Calculations on titanium vanadium ruthenium phosphide (TiV₂RuP₄) (P2₁2₁2, No. 18) with r2SCAN yield a density of 5.44 g/cm³, a cohesive energy of 5.12 eV/atom and a states at Fermi level of 0.489 per eV per atom.

With r2SCAN+U, we obtain for Na3CoF6 (R-3) a density of 3.05 g/cm³ and an energy above competing phases of -30 meV/atom.

With r2SCAN, we obtain for barium silver phosphide (BaAgP) (P6₃/mmc, No. 194) a density of 5.84 g/cm³, an energy above competing phases of -64 meV/atom and a cohesive energy of 3.65 eV/atom.

Calculations on potassium molybdenum nitride (K₃MoN₃) (C2/m, No. 12) with PBE yield a density of 2.92 g/cm³, an energy above competing phases of 39 meV/atom and a cohesive energy of 3.88 eV/atom.

With r2SCAN, we obtain for KRu2Ge2 (I4/mmm) a density of 6.34 g/cm³, an energy above competing phases of 97 meV/atom, a cohesive energy of 4.37 eV/atom and a states at Fermi level of 0.61 per eV per atom.

In experiments on SrSi2 (cubic, P4332), the density is 3.35 g/cm³. Calculations on strontium silicide (SrSi₂) (P6₃/mmc, No. 194) with r2SCAN yield a density of 3.46 g/cm³, an energy above competing phases of 46 meV/atom, a cohesive energy of 4.09 eV/atom and a states at Fermi level of 0.35 per eV per atom.

Experiment gives Gd2CdSe4 (Th3P4 type, I-43d) a density of 6.94 g/cm³. With r2SCAN, we obtain for Gd2CdSe4 (I-42d) a density of 6.15 g/cm³, an energy above competing phases of 45 meV/atom and a cohesive energy of 4.45 eV/atom.

Experiment gives Sn2P2S6 (monoclinic, second modification) a density of 3.6 g/cm³. Calculations on Sn2P2S6 (Cm) with r2SCAN+rVV10 yield a density of 3.22 g/cm³ and a cohesive energy of 3.64 eV/atom.

With r2SCAN, we obtain for cubic perovskite RbSrF₃ a density of 3.62 g/cm³, an energy above competing phases of 78 meV/atom and a cohesive energy of 4.65 eV/atom.

Calculations on lanthanum iron antimonide (La₂FeSb₄) (P4̄m2, No. 115) with r2SCAN yield a density of 6.80 g/cm³, an energy above competing phases of 58 meV/atom and a cohesive energy of 4.07 eV/atom.

With r2SCAN+U, we obtain for sodium iron oxide (Na₄FeO₅) (P1̄, No. 2) a density of 3.14 g/cm³.

With r2SCAN+U, we obtain for strontium iron hafnium oxide (Sr₂FeHfO₆) (R3̄, No. 148) a density of 6.67 g/cm³.

Calculations on ScCrS3 (Pnma) with r2SCAN yield a density of 3.64 g/cm³, an energy above competing phases of 66 meV/atom and a cohesive energy of 4.83 eV/atom.

Calculations on Nb₂Co intermetallic (I4/mcm, No. 140) with r2SCAN yield a density of 8.80 g/cm³, an energy above competing phases of -9 meV/atom, a cohesive energy of 5.96 eV/atom and a states at Fermi level of 0.83 per eV per atom.

With r2SCAN, we obtain for rubidium sodium cadmium telluride (RbNaCdTe₂) (I4̄m2, No. 119) a density of 4.49 g/cm³, an energy above competing phases of 3 meV/atom and a cohesive energy of 2.46 eV/atom.

Calculations on NaSr₂Cd₆ intermetallic (I4₁/amd, No. 141) with r2SCAN yield a density of 6.04 g/cm³, an energy above competing phases of 20 meV/atom, a cohesive energy of 1.51 eV/atom and a states at Fermi level of 0.47 per eV per atom.

Calculations on Y₃In intermetallic (Pm3̄m, No. 221) with PBE yield a density of 5.50 g/cm³, a cohesive energy of 4.00 eV/atom and a states at Fermi level of 1.35 per eV per atom.

Calculations on alpha-CsCrI3 (P63/mmc) with r2SCAN yield a density of 4.70 g/cm³, an energy above competing phases of 16 meV/atom, a cohesive energy of 2.67 eV/atom and a states at Fermi level of 0.47 per eV per atom.

With r2SCAN, we obtain for Rb2ScGaF6 (Fm-3m) a density of 3.69 g/cm³, an energy above competing phases of 117 meV/atom and a cohesive energy of 4.60 eV/atom.

Calculations on PH₄Cl₃ (P1̄, No. 2) with r2SCAN+D4 yield a density of 1.80 g/cm³.

With r2SCAN+rVV10, we obtain for K2CrCl4 (Cmce) a density of 2.43 g/cm³, an energy above competing phases of -2 meV/atom and a cohesive energy of 3.50 eV/atom.

Calculations on LaPb₂ intermetallic (I4₁/amd, No. 141) with r2SCAN yield a density of 9.83 g/cm³, an energy above competing phases of 1 meV/atom, a cohesive energy of 3.84 eV/atom and a states at Fermi level of 0.60 per eV per atom.

Experiment gives NaBeAs (Ni2In type, P63/mmc) a density of 3.16 g/cm³ (directly measured density). Calculations on NaBeAs (P4/nmm) with r2SCAN yield a density of 3.44 g/cm³, an energy above competing phases of 25 meV/atom and a cohesive energy of 3.09 eV/atom.

Experiment gives PbO2 (P42/mnm) a density of 9.4 g/cm³ (298 K). Experiment gives PbO2 (tetragonal, P42/mnm) a cohesive energy of 3.3235 eV per atom (0 K). With PBE, we obtain for lead oxide (PbO₂) (Pnma, No. 62) a density of 9.92 g/cm³, an energy above competing phases of 129 meV/atom, a cohesive energy of 3.73 eV/atom and a states at Fermi level of 0.03 per eV per atom.

Calculations on BaPr2MnS5 (I4/mcm) with PBE yield a density of 4.85 g/cm³ and an energy above competing phases of 7 meV/atom.

Calculations on TlSbO₃ (P3̄1c, No. 163) with r2SCAN+rVV10 yield a density of 7.21 g/cm³, an energy above competing phases of -82 meV/atom and a cohesive energy of 4.17 eV/atom.

With r2SCAN, we obtain for SrSiTeO₆ (P312, No. 149) a density of 4.88 g/cm³ and a cohesive energy of 5.17 eV/atom.

Calculations on sodium hafnium selenide (Na₂HfSe₃) (C2/m, No. 12) with r2SCAN yield a density of 5.39 g/cm³, an energy above competing phases of -125 meV/atom and a cohesive energy of 4.22 eV/atom.

Calculations on GdWB3 (P21/m) with PBE yield a density of 10.64 g/cm³, an energy above competing phases of -27 meV/atom, a cohesive energy of 6.71 eV/atom and a states at Fermi level of 0.28 per eV per atom.

With r2SCAN, we obtain for rubidium copper zirconium selenide (RbCuZrSe₃) (Cmcm, No. 63) a density of 5.16 g/cm³, an energy above competing phases of -86 meV/atom and a cohesive energy of 4.32 eV/atom.

With PBE, we obtain for scheelite-type NaTcO₄ (I4₁/a, No. 88) a density of 3.44 g/cm³, an energy above competing phases of -182 meV/atom and a cohesive energy of 5.09 eV/atom.

Calculations on PbGe₇Te₈ (R3m, No. 160) with r2SCAN+rVV10 yield a density of 6.35 g/cm³ and a cohesive energy of 3.30 eV/atom.